{"compound": "CF4 adsorbed on Pt(111)", "method": "detailed balance with unit sticking on rev-vdW-DF2", "remark": "this method missed its lab check on binding energies", "base-10 logarithm of the desorption rate constant in s⁻¹ at 200 °C": 13.3, "base-10 logarithm of the desorption rate constant in s⁻¹ at 300 °C": 13.4, "base-10 logarithm of the desorption rate constant in s⁻¹ at 400 °C": 13.5}
{"compound": "interstitial oxygen near the interface between amorphous HfO2 and the underlying amorphous In2O3", "system": "3.1 Å into the amorphous HfO2 from interface 1, bonded to 3 Hf at charge 0, bonded to 3 Hf at charge -2, Fermi level at the VBM of amorphous In2O3, against O2 molecules", "method": "r2SCAN meta-GGA", "remark": "one site in one model; includes a wider rearrangement of the stack; the defect moves or rebonds away from this site; not converged with the cell's size; not checked against measurements", "formation energy of the 0 charge state [eV]": -0.28}
{"compound": "polar orthorhombic (Pca21) ZrO2 with Ba on 3.12% of the cation sites and Mo on 3.12% of the cation sites", "system": "stress-free, one quasi-random Zr30BaMoO64 cell, single domain, axis 1 the long one and 3 along the polarization as counted from fluorite", "method": "r2SCAN meta-GGA", "remark": "not checked against measurements; uncertain, as one strain is very soft", "piezoelectric strain coefficient d33 [pm/V]": -4.1, "piezoelectric strain coefficient d31 [pm/V]": -15.8, "piezoelectric strain coefficient d32 [pm/V]": -1.7, "piezoelectric strain coefficient d15 [pm/V]": -8.7, "piezoelectric strain coefficient d24 [pm/V]": 10.1}
{"compound": "MgO", "space_group": "Fm-3m", "system": "C on O's site, net spin 2 μB at charge 0 and 1 μB at charge -1", "method": "DD-r2SCAN", "remark": "from an extrapolated curve; such barriers missed their lab check, and real ones can be far lower", "electron capture barrier Eb (classical, CCD, initial charge state q = 0) [eV]": 1.12, "Eb (Marcus), electron capture, q = 0 [eV]": 1.13}
{"compound": "fluorinated (-111) face of monoclinic-phase HfO2 carrying 18.3 fluorine atoms per square nanometer", "system": "surface F atom (bonded to Hf, and to Hf of the adsorbate; 0.5 Å above the adsorbate-free surface's top heavy atom) beside intact adsorbed HfCp(NMe2)3, coverage 0.76 × 10¹⁴ cm⁻²", "method": "HSE06 ΔSCF on r2SCAN+rVV10 geometries", "remark": "its lab check passed, but had no case like this; the surface is metastable, as it has a lower form; a bond of the surface opens", "binding energy Eb of the fluorine 1s level with respect to the vacuum level of the surface without adsorbates (calibrated to one measured line) [eV]": 692.68}
{"compound": "gaseous ZnCl2(PMe3)", "system": "name: dichloro(trimethylphosphine)zinc", "method": "G0W0@ωB97X-D3(BJ)//ωB97X-D3(BJ)", "remark": "not checked against measurements", "ionization energy of occupied level 8, counted from the highest, degenerate levels grouped [eV]": 14.9, "ionization energy of occupied level 9, counted from the highest, degenerate levels grouped [eV]": 15.3, "ionization energy of occupied level 10, counted from the highest, degenerate levels grouped [eV]": 16.0, "ionization energy of occupied level 11, counted from the highest, degenerate levels grouped [eV]": 16.4, "ionization energy of occupied level 12, counted from the highest, degenerate levels grouped [eV]": 17.0, "ionization energy of occupied level 13, counted from the highest, degenerate levels grouped [eV]": 19.1}
{"compound": "N2H4/Ir(111) precovered with hfac at a density of 1.9 nm⁻²", "system": "1.61 nm² cell, hfac: hexafluoroacetylacetonate", "method": "rev-vdW-DF2", "remark": "this method missed its lab check on clean surfaces; the clean surface's cell may differ in width", "change in E_ads with respect to the pristine surface (positive = less strongly bound) [eV]": -0.63}
{"compound": "a-Al2O3 with 7.2 F atoms/nm²", "system": "etch step HF(g) → F (on 1 Al) + H (on 1 O), with the surface's O-Al and O-Al parted (HF splitting its H-F bond, starting over Al and O), cell area 1.11 nm²", "method": "transition-state theory on HSE06-D3(BJ)//r2SCAN+rVV10", "remark": "not checked against measurements; one patch of a glass that a learned potential made; the surface is metastable, as it has a lower form", "log10(k/s⁻¹) for barrier crossing from the adsorbed state at 25 °C": 6.1, "log10(k/s⁻¹) for barrier crossing from the adsorbed state at 250 °C": 9.1, "log10(k/s⁻¹) for barrier crossing from the adsorbed state at 600 °C": 10.7}
{"compound": "abstraction saddle point of the gas-phase reaction In(CH3)3 + CF3 → In(CH2)(CH3)2 + CHF3", "system": "on the doublet surface", "method": "ωB97X-D3(BJ)", "absolute value of the imaginary frequency [cm^-1]": 1662, "Hirshfeld group charge Q of the atoms originating from the first reactant [e]": 0.03, "integrated spin density on the atoms of reactant 1": 0.50}
{"compound": "low-cristobalite SiO2 (101) facet terminated by single silanols at 4.9/nm²", "system": "C atom (in C8H19HfN2O2; bonded to 3 H and N; one of 2 alike) of the adsorbed product of the step O-Hf(NEtMe)3* + AcOH → O-Hf(NEtMe)2(OAc)* + HNEtMe (earlier: Hf(NEtMe)4 binds at O-H and loses NEtMe as HNEtMe), coverage 0.61 × 10¹⁴ cm⁻²", "method": "r2SCAN on r2SCAN+rVV10 geometries", "remark": "the product may have lower forms", "Bader charge on C in the ground state [e]": 0.39, "Bader charge on C in the core-hole state, including the charge of the hole [e]": -0.76, "core-hole-induced increase in the adsorbate's Bader electron count (overestimates CT)": 0.08}
{"compound": "Pd", "space_group": "Fm-3m", "system": "Sc on Pd's site at the 1/2⟨110⟩ edge dislocation, Burgers vector 1/2⟨110⟩, line along ⟨112⟩, glide plane (111), one defect per 9.5 Å of line", "method": "GGA-PBEsol", "shortest bond length of Sc at the dislocation core [Å]": 2.65, "Löwdin atomic charge of Sc at the dislocation core [e]": 0.44, "distance of the lowest-energy site from the dislocation core centre [Å]": 1.4, "Voronoi excess volume of its most favourable core site before segregation [%]": 5.4}
{"compound": "zinc on the aluminum site near the interface of a-Al2O3 on a-InGaZnO4", "system": "within a-InGaZnO4, 0.0 Å beyond interface 1, first shell of 5 O", "method": "HSE06 hybrid DFT", "remark": "one site in one model; involves a charge at which the stack's own anions bond to each other; this method missed its lab check", "(+1/-1) charge transition level above the VBM of amorphous InGaZnO4 [eV]": 1.56, "(+1/-1) charge transition level below the CBM of amorphous InGaZnO4 [eV]": 1.06, "(+1/-1) charge transition level above the VBM of amorphous Al2O3 [eV]": 1.18, "(+1/-1) charge transition level below the CBM of amorphous Al2O3 [eV]": 4.26}
{"compound": "h-BN", "space_group": "P63/mmc", "system": "Be_B center, at the measured lattice, charge 0, spin 1/2, about C2v symmetry, nucleus: N with 2 B at 1.41 Å and 1 Be at 1.54 Å, 2.69 Å from the atom with the most spin, mean of 2 alike", "method": "HSE06 hybrid DFT", "¹⁴N principal hyperfine coupling constant (smallest in magnitude) [MHz]": -0.87, "intermediate-magnitude principal value of the ¹⁴N hyperfine tensor [MHz]": -1.19, "A(¹⁴N) principal value (largest in magnitude) [MHz]": 7.10, "core-polarization contribution to the ¹⁴N isotropic hyperfine coupling constant [MHz]": -2.75}
{"compound": "amorphous In-Ga-Zn oxide (In:Ga:Zn = 2:1:1)", "system": "In atom (bonded to 5 O; 2.69 Å from the defect) at interstitial H (charge +1; as a hydroxyl; nearest metals Zn at 2.6 Å, In at 2.7 Å, In at 3.0 Å, In at 3.0 Å and In at 3.0 Å)", "method": "r2SCAN meta-GGA", "remark": "such values missed their lab check, which had only other elements; a learned potential made the glass; includes a lasting rearrangement of the glass", "¹¹⁵In C_Q [MHz]": 263, "EFG asymmetry parameter η": 0.79}
{"compound": "oxygen vacancy with an added hydrogen atom near the interface of amorphous Al2O3 deposited on β-Ga2O3(-201)", "system": "3.1 Å deep in a-Al2O3, measured from interface 1", "method": "HISS", "remark": "one site in one model; a lower structure may be missing; the passivant doesn't stay bonded at the defect; not checked against measurements", "Eb(H) at constant q = +2 (vs. free H atom, Eb > 0 means bound) [eV]": 0.27}
{"compound": "CH3 on the Al-terminated (100) surface of NiAl", "method": "detailed balance with unit sticking on RPBE//rev-vdW-DF2", "remark": "the same calculation in rev-vdW-DF2 missed its lab check on binding energies", "base-10 logarithm of the desorption rate constant in s⁻¹ at 200 °C": -7.9, "base-10 logarithm of the desorption rate constant in s⁻¹ at 300 °C": -3.9, "base-10 logarithm of the desorption rate constant in s⁻¹ at 400 °C": -1.0}
{"compound": "cubic Al4Sb3As", "space_group": "P-43m", "system": "Re_Al center, alloy with ordered site occupancies", "method": "G0W0@r2SCAN + r2SCAN+rVV10 relaxation energies", "remark": "spin-orbit coupling matters here, and is left out; less sure for a partly filled d or f shell; a charge may not be stable; not converged with the cell's size; not checked against measurements", "(0/-) charge transition level above the VBM [eV]": 1.49}
{"compound": "non-crystalline In–Ga–Zn oxide with [In]:[Ga]:[Zn] = 10:1:1", "system": "O atom (bonded to 4 In; 3.76 Å from the defect) at interstitial H (charge -1; as a hydroxyl; nearest metals In at 2.5 Å, In at 2.7 Å, In at 2.8 Å, Ga at 2.8 Å and Ga at 2.9 Å)", "method": "r2SCAN meta-GGA", "remark": "such values missed their lab check; a learned potential made the glass; it may ionize in a larger cell; metals trap two of the electrons, and in HSE06 such forms are almost never as stable as charge +1", "electric quadrupole coupling constant C_Q of the O-17 nucleus [MHz]": -1.24, "EFG asymmetry parameter η": 0.71}
{"compound": "rutile TiO2", "space_group": "P42/mnm", "system": "Mg_Ti-Mg_Ti, charge -1, spin 1/2, about C1 symmetry, nucleus: Mg with 6 O at 1.90 to 2.07 Å, part of the defect, 2.07 Å from the atom with the most spin", "method": "HSE06 hybrid DFT", "remark": "this charge is never the stable one; the sign means little, as η is near 1", "CQ(²⁵Mg) [MHz]": 4.07, "EFG asymmetry parameter η": 0.98}
{"compound": "a-In-Ga-O (cation ratio In:Ga = 1:5)", "system": "Ga atom (bonded to 4 O; 2.89 Å from the defect) at an O vacancy holding two H (charge 0; as two H on metals; the missing O was bonded to 3 Ga; nearest metals Ga at 2.0 Å, Ga at 2.1 Å, Ga at 2.5 Å, Ga at 3.4 Å and In at 3.5 Å)", "method": "r2SCAN meta-GGA", "remark": "not checked against measurements; a learned potential made the glass; with the core hole its sign may differ", "Ga 1s binding energy shift in the initial-state approximation, relative to the Ga mean in the pristine film [eV]": -0.12, "initial-state gallium 1s core-electron binding energy minus that of the same atom without the defect [eV]": -0.04}
{"compound": "4H-SiC", "space_group": "P63mc", "system": "complex of vanadium replacing silicon and fluorine in an interstitial position, 4H polytype, charge -1, spin 1/2, on the hexagonal site of Si, about Cs symmetry, nucleus: C with 3 Si at 1.85 to 1.87 Å and 1 V at 1.99 Å, 1.99 Å from the atom with the most spin", "method": "HSE06 hybrid DFT", "remark": "a mean over unlike nuclei or directions", "carbon-13 contact hyperfine coupling [MHz]": -16.3, "¹³C anisotropic hyperfine parameter b (A∥ = a + 2b) [MHz]": -1.29, "Voronoi spin population of the atom [electrons]": -0.002, "site-projected net spin of s character (PAW sphere) [electrons]": -0.003, "local p-channel spin population (PAW-sphere projection) [electrons]": -0.013}
{"compound": "a single Fe adatom at an A step (with a square microfacet) of Rh(111)", "method": "transition-state theory on r2SCAN+rVV10 with PBEsol's prefactor", "remark": "this method missed its lab check on barriers; the slab's magnetism may be an artefact", "rate constant k(25 °C) per path for hops along the step's lower edge [s⁻¹]": 7900, "rate constant k(100 °C) per path for hops along the step's lower edge [s⁻¹]": 480000, "rate constant k(250 °C) per path for hops along the step's lower edge [s⁻¹]": 5.1e+07, "rate constant k(400 °C) per path for hops along the step's lower edge [s⁻¹]": 6.8e+08}
{"compound": "Si(110), with one H on each top Si atom", "system": "etch step (*Si)(*SiH)SiBr2 → the surface without it + SiBr2(g) (SiBr2 leaving; once the site has reacted with 1 HBr), 1.25 nm² cell", "method": "RPBE//r2SCAN+rVV10", "remark": "r2SCAN+rVV10 missed its lab check on desorption", "energy change on reaction to the separated products [eV]": -0.24, "desorption energy of the gas-phase product [eV]": -0.17}
{"compound": "L12 Al3Sc(111) / 4 atomic planes of Mo2N (fcc metal with ordered N in half of its octahedral holes)(001) / L12 Al3Sc(111) junction", "system": "listed from the bottom up, matched at 3:5:3 surface cells, strained by up to 2.6%, close-packed rows parallel, the two leads twinned", "method": "RPBE", "remark": "the same calculation in r2SCAN missed its lab check; an idealized interface", "interfacial work of adhesion, Mo2N to upper Al3Sc [J/m2]": 2.02}